Q: What does PBE give for the tungsten chromium boride WCrB in P-62m, hexagonal?
A: The bulk modulus K is 318 GPa.

Task: estimate the r²SCAN result for the Mo-Ir-Be compound MoIrBe in Pnma, orthorhombic.
Answer: bulk modulus K 252 GPa

Q: What does r²SCAN+rVV10 give for KNa2Bi in Fm-3m?
A: The bulk modulus K is 20 GPa.

Q: What does r²SCAN give for ZrW2Si6 in I4/mmm (no spin)?
A: The bulk modulus K is 191 GPa.

Q: What does r²SCAN give for Gd3CdN in Pm-3m?
A: The bulk modulus K is 79 GPa.

Q: What does r²SCAN+U give for the beryllium manganese oxide BeMnO₃ in R-3c, rhombohedral?
A: The bulk modulus K is 239 GPa.

Task: estimate the PBE result for the Mo-Os-Zn compound MoOs₂Zn in Fm-3m, cubic (treated as non-magnetic).
Answer: bulk modulus K 277 GPa

Task: estimate the r²SCAN result for ordered Sr₀.₅Ca₀.₅Ru₂As₂ in P4/mmm, tetragonal.
Answer: bulk modulus K 90 GPa

Q: What does r²SCAN+rVV10 give for γ-uranyl hydroxide?
A: The bulk modulus K is 26 GPa.

Task: estimate the r²SCAN result for the Y-Ni compound Y₂Ni₃ in Cmce, orthorhombic.
Answer: bulk modulus K 106 GPa

Q: What does r²SCAN+rVV10 give for the silver gold indium selenide Ag₃Au₂In₅Se₁₀ in Cm, monoclinic?
A: The bulk modulus K is 34 GPa.

Q: What does r²SCAN give for Ta₄CAs₂N in P-3m1, trigonal?
A: The bulk modulus K is 224 GPa.